Calculated properties

formula & symmetry & case & theory & remark & result & measured \\
\hline
LaRhBi$_{2}$ & P4/nmm, #129 & (001) slab & r²SCAN+rVV10 & - & surface energy 0.9 J m-2 & - \\
Ba$_{7}$La$_{16}$Cu$_{4}$MgPt$_{4}$O$_{40}$ & P1, #1 & - & r²SCAN+U & the magnetic order is undecided & largest local moment 0.63 μB; saturation magnetization 0.04 T; magnetic energy difference ΔE = E$_{other}$ − E$_{FM}$ (lowest-energy other order) 0.0 meV per magnetic atom & - \\
alpha-SrCN2 & Pnma & (100) surface & r²SCAN+rVV10 & - & ionization potential (IP) 4.9 eV & - \\
Hf$_{2}$Zr$_{2}$O & P-3m1, #164 & - & r²SCAN+rVV10 & - & volume 19 Å3/atom & - \\
BaMgPF & P4/nmm, #129 & - & DFT-HSE06 & - & theoretical bandgap 2.5 eV & - \\
GdBiSe$_{3}$ & R3m, #160 & - & r²SCAN+rVV10 & - & average electron effective mass 0.41 mₑ & - \\
Zn$_{3}$TeS$_{2}$ & I-4m2, #119 & (116) slab & r²SCAN+rVV10 & - & surface energy 0.5 J m-2 & - \\
Ta$_{3}$WRu & Cmcm, #63 & - & RPBE & - & RPBE E$_{ad}$(CO) -2.133 eV & - \\
Ca$_{2}$InN & Cmcm, #63 & - & DFT-r2SCAN & - & mass density 3.95 g cm⁻³; energy relative to competing phases -14 meV per atom; cohesive energy per atom 3.68 eV/atom; electronic density of states at the Fermi level N(E$_{F}$) 0.28 per eV per atom & Ca2InN (orthorhombic): density 3.915 g/cm³ (single crystal, 160 K, X-ray density from lattice parameters) \\
La3IrPt & C2/m & (201) surface & DFT-r2SCAN & - & work function Φ 2.5 eV & - \\
Pb$_{16}$O$_{15}$S & P1, #1 & spin polarisation off & HSE06+D3 & - & theoretical bandgap 2.7 eV & - \\
TlAs & C2/m, #12 & - & r²SCAN+rVV10 & - & net magnetization 0.0 μ_B/atom & - \\
Ga$_{2}$Si$_{2}$O$_{7}$ & C2/c, #15 & neutral vacant O site & DFT-r2SCAN & - & change in net spin moment caused by a single vacancy 0.00 μB & - \\
Zr$_{4}$Co$_{3}$Ni & Im-3m, #229 & (110) slab, slab: large & DFT-r2SCAN & - & H adsorption energy (r2SCAN) -0.96 eV; S adsorption energy (r2SCAN) -3.11 eV; difference in adsorption energies (H minus S) at the r²SCAN level 2.15 eV & - \\
Cu2GeTeS2 & Cc & - & r²SCAN+rVV10 & - & area-weighted mean surface energy from the Wulff construction 0.48 J m-2; proportion of the equilibrium particle surface occupied by the dominant facet type 24 %; equilibrium crystal shape (ECS) flatness 1.084; elongation of the equilibrium crystal shape 1.04; Wadell sphericity of the Wulff polyhedron 0.93; nanoparticle formation energy (size 5 nm) -0.179 eV/atom & - \\
GaGeO3 & P-31m & Zn on Ga's site & the study of a defect (r²SCAN, against HSE06's band edges, with one trapped carrier's self-interaction removed) & - & defect formation energy E$_{f}$ (E$_{F}$ at midgap, most favorable chemical potentials) 1.82 eV & - \\